monoclinic ZrO2 (space group P21/c), Ba on Zr's site, net spin 1 μB at charge +1 and 0 μB at charge 0 by HSE (remark: the same atoms are lower as another defect; such energies were too low in their lab check) => E_em for electron capture at q = +1 (vertical, if radiative) 3.10 eV
GaN, tantalum interstitial (Ta_{i}), total magnetization (μB): 0 for q = +3, 1 for q = +2 by HISS (remark: the same atoms are lower as another defect; such values missed their lab check) => E_em for electron capture at q = +3 (vertical, if radiative) 0.85 eV, vertical electron photoionization energy of the defect in charge state +2 2.25 eV, vertical emission energy for radiative hole capture at charge state +2 1.81 eV, vertical photoionisation energy for hole release from charge state +3 3.21 eV
diamond cubic Si (space group Fd-3m), Sn on Si's site next to Te on Si's site, net spin 0 μB at charge +2 and 1 μB at charge +1 by HISS (remark: such values missed their lab check) => E_em for electron capture at q = +2 (vertical, if radiative) 0.35 eV, vertical electron photoionization energy of the defect in charge state +1 0.41 eV, vertical emission energy for radiative hole capture at charge state +1 1.01 eV, vertical photoionisation energy for hole release from charge state +2 1.07 eV
wurtzite ZnO (space group P63mc), Ga on Zn's site next to a vacancy of Zn, net spin 1 μB at charge 0 and 0 μB at charge -1 by HISS (remark: such values missed their lab check) => E_em for electron capture at q = 0 (vertical, if radiative) 1.05 eV, vertical electron photoionization energy of the defect in charge state -1 3.05 eV, vertical emission energy for radiative hole capture at charge state -1 0.41 eV, vertical photoionisation energy for hole release from charge state 0 2.41 eV
hexagonal La2O3 (space group P-3m1, trigonal), nickel atom occupying a lanthanum lattice site (Ni_{La}), total magnetization (μB): 3 for q = 0, 2 for q = -1 by r²SCAN (remark: the host also self-traps holes; such energies were too low in their lab check) => vertical emission energy for radiative hole capture at charge state -1 0.34 eV, vertical photoionisation energy for hole release from charge state 0 2.53 eV
diamond (C), substitutional tungsten impurity (W_{C}), total magnetization (μB): 1 for q = -1, 0 for q = -2, metastable minimum for q = -1 by r²SCAN (remark: such energies were too low in their lab check) => E_em for electron capture at q = -1 (vertical, if radiative) 1.19 eV, vertical electron photoionization energy of the defect in charge state -2 1.84 eV, vertical emission energy for radiative hole capture at charge state -2 2.52 eV, vertical photoionisation energy for hole release from charge state -1 3.16 eV
beta-Ga2O3, arsenic atom occupying a gallium lattice site (As_{Ga}), at the Ga site with 6 O neighbors (average distance 2.00 Å), spin moment 1 μB in the +1 charge state and 0 μB in the 0 charge state, with the +1 charge state in a metastable structure by HSE (remark: one charge is never the lowest (negative U); the host also self-traps holes; such energies were too low in their lab check) => vertical emission energy for radiative hole capture at charge state 0 1.39 eV, vertical photoionisation energy for hole release from charge state +1 3.89 eV
4H-SiC, aluminum–silicon complex (Al_{Si}–Si_{C}), on the quasi-cubic site of C and the quasi-cubic site of Si, net spin 1 μB at charge 0 and 0 μB at charge -1 by r²SCAN (remark: the pair isn't bound at some charges; such energies were too low in their lab check) => E_em for electron capture at q = 0 (vertical, if radiative) 1.09 eV, vertical electron photoionization energy of the defect in charge state -1 1.88 eV, vertical emission energy for radiative hole capture at charge state -1 0.73 eV, vertical photoionisation energy for hole release from charge state 0 1.52 eV
C-type Y2O3, nitrogen atom occupying an oxygen lattice site (N_{O}), total magnetization (μB): 2 for q = +3, 1 for q = +2 by HSE (remark: it has rearranged away from the named sites; one charge is never the lowest (negative U); such energies were too low in their lab check) => E_em for electron capture at q = +3 (vertical, if radiative) 3.14 eV
zinc-blende SiGe (space group F-43m), P on Si's site next to a vacancy of Si, an ordered alloy, net spin 1 μB at charge 0 and 2 μB at charge -1 by DD-r²SCAN (remark: the spin is unsure; the same atoms are lower as another defect; such values missed their lab check) => E_em for electron capture at q = 0 (vertical, if radiative) 0.49 eV, vertical electron photoionization energy of the defect in charge state -1 0.73 eV, vertical emission energy for radiative hole capture at charge state -1 0.37 eV, vertical photoionisation energy for hole release from charge state 0 0.61 eV
HfZrO4 (space group Pc), Al on Zr's site next to interstitial H, net spin 0 μB at charge 0 and 1 μB at charge -1 by r²SCAN (remark: one charge is never the lowest (negative U); one charge would lose its carrier to a band; the host also self-traps holes; such energies were too low in their lab check) => vertical emission energy for radiative hole capture at charge state -1 3.56 eV